Simulation summary

| compound | symmetry | system | functional | remark | result | lab value |
|---|---|---|---|---|---|---|
| MoTeO6 | R-3 | interstitial Cu | r2SCAN | may include the filling of a band | interstitial copper binding energy -0.15 eV | - |
| SnGe6As2 | P-3m1 | - | r2SCAN+rVV10 | - | average volume per atom 23.1 Å³/atom | - |
| pyrochlore La2Hf2O7 | - | - | HSEsol | - | theoretical energy gap 5.85 eV | La2Hf2O7 (Fd-3m): band gap 5.6 eV (film, photoconductivity) |
| TlAgZnSiS4 | I-4 | (101) surface | r2SCAN+rVV10 | - | surface energy σ 0.38 J/m^2 | - |
| Mg3(SO4)2(SeO4) | I41/amd | - | r2SCAN | - | magnetization M 0.00 μB/atom | - |
| CdAl4As4S | R3m | - | HSE06 | - | theoretical direct gap Eg^dir 2.38 eV; theoretical SOC-corrected band gap 2.16 eV | - |
| ZrRuIr2 | P4/mmm | - | r2SCAN | - | theoretical energy gap 0.00 eV | - |
| Fe3Al13 | R3c | (02-21)-oriented surface, without spin polarization | r2SCAN | - | surface energy σ 1.52 J/m^2 | - |
| NiCuGa3 | P3m1 | (01-11) surface, no spin | r2SCAN | - | surface energy σ 1.09 J/m^2 | - |
| Li3CaYSiN4 | C2/m | - | r2SCAN | - | average volume per atom 11.1 Å³/atom | - |
| CaScAl | I4/mmm | (001) surface | r2SCAN | - | work function Φ 2.61 eV | - |
| Cu27Se16 | Pmm2 | (011)-oriented surface | r2SCAN | - | surface energy σ 0.35 J/m^2 | - |
| BeGaAsTe | Pmn21 | (010)-oriented surface, against: water | r2SCAN+rVV10 | - | semilocal ionization energy 5.17 eV; depth of the conduction band minimum below the vacuum level in semilocal DFT 3.38 eV | - |
| Sm2MnAlO6 | P21/c | - | r2SCAN+U | - | bulk modulus B 177 GPa | - |
| V5Si14 | C2 | - | r2SCAN | - | average volume per atom 13.9 Å³/atom | - |
| ScNiAl | P-62m | - | r2SCAN | - | enthalpy of formation -0.64 eV per atom | - |